Calculated properties

| Compound | Symmetry | Case | Theory | Remark | Result |
|---|---|---|---|---|---|
| 2H-AlN | - | As at the N position, net spin 2 μB at charge +2 and 1 μB at charge +1 | HISS | the spin is unsure; this method missed its lab check | transition level above valence band (+2/+1) 0.91 eV; transition level below conduction band (+2/+1) 5.70 eV |
| cubic diamond (C) | - | Hf on a lattice site, in its lowest form at each charge | r2SCAN meta-GGA | - | transition level above valence band (+1/0) 0.12 eV; pressure coefficient of the transition level's height above the valence band (+1/0) 1 meV/GPa; pressure coefficient of the transition level's depth below the conduction band (+1/0) 5 meV/GPa |
| 4H-SiC | P63mc | Al on Si's site next to interstitial F, on the hexagonal site of Si, net spin 0 μB at charge 0 and 1 μB at charge -1, in a metastable form at charge 0 | HISS | one charge is never the lowest (negative U); this method missed its lab check | transition level above valence band (0/-1) 2.28 eV; transition level below conduction band (0/-1) 1.40 eV |
| rhombohedral Bi2Se3 | R-3m | Ge on Se's site, on the 6c site with 3 Bi neighbours at a mean 2.85 Å | r²SCAN+rVV10 with HSE06 band edges | spin-orbit coupling matters here, and is left out; a charge may not be stable; this method missed its lab check | transition level above valence band (0/-1) 0.57 eV; transition level below conduction band (0/-1) 0.24 eV; transition level above valence band (-1/-2) 0.67 eV; transition level below conduction band (-1/-2) 0.14 eV |
| Sb substitutional at the Se site of freestanding single-layer 1T-SnSe2 | - | - | HSE06 hybrid DFT | depends on the cell's size; a charge is only barely stable; such values missed their lab check | transition level above valence band (0/-1) 1.40 eV; transition level below conduction band (0/-1) 0.12 eV; transition level relative to the vacuum level (0/-1) -5.18 eV |
| ordered Hf0.5Zr0.5O2 | Pc, No. 7 | O vacancy adjacent to an O vacancy, on the O site with 2 Hf + 1 Zr neighbours at a mean 2.11 Å and the O site with 2 Hf + 2 Zr neighbours at a mean 2.19 Å, net spin 1 μB at charge -1 and 0 μB at charge -2, in a metastable form at charge -1 | r2SCAN meta-GGA | one charge is never the lowest (negative U); this method missed its lab check | transition level above valence band (-1/-2) 4.05 eV; transition level below conduction band (-1/-2) 0.41 eV |
| luzonite Ga3AlAs4 | P-43m | Nb on Ga's site, an ordered alloy | r²SCAN with HSE06 band edges | less sure for a partly filled d or f shell | transition level above valence band (+1/0) 0.45 eV; transition level below conduction band (+1/0) 1.22 eV |
| cuprite (Cu2O) | - | N at the O position, net spin 2 μB at charge +1 and 1 μB at charge 0 | DD-r²SCAN | - | transition level above valence band (+1/0) 0.13 eV; transition level below conduction band (+1/0) 2.02 eV |
| α-Al2O3 | R-3c, No. 167 | Mg at the Al position adjacent to Y at the Al position, in its lowest form at each charge | HSE06 hybrid DFT | not checked against measurements | transition level above valence band (+1/0) 0.41 eV; pressure coefficient of the transition level's height above the valence band (+1/0) -13 meV/GPa; pressure coefficient of the transition level's depth below the conduction band (+1/0) 64 meV/GPa |
| anatase TiO2 | - | Cu at the Ti position, net spin 4 μB at charge +1 and 3 μB at charge 0 | HSE06 hybrid DFT | the same atoms are lower as another defect; the host itself traps this carrier about as well | transition level above valence band (+1/0) 0.80 eV; transition level below conduction band (+1/0) 2.88 eV |
| cubic CdTe | - | Cd vacancy adjacent to a Te vacancy, in its lowest form at each charge | DD-r²SCAN | not checked against measurements | transition level above valence band (+2/0) 0.12 eV; pressure coefficient of the transition level's height above the valence band (+2/0) -90 meV/GPa; pressure coefficient of the transition level's depth below the conduction band (+2/0) 174 meV/GPa |
| neighbouring Nb_W + O_Se defect pair in a free-standing 2H-WSe2 monolayer | - | - | dielectric-dependent range-separated hybrid r²SCAN | depends on the cell's size; a charge is only barely stable; such values missed their lab check | transition level above valence band (+1/0) 0.02 eV; transition level below conduction band (+1/0) 2.56 eV; transition level relative to the vacuum level (+1/0) -5.75 eV |